DFT results

GGA-PBEsol gives LaAgCdAs2 (P3m1) a θD from the mean sound velocity of 230.2 K.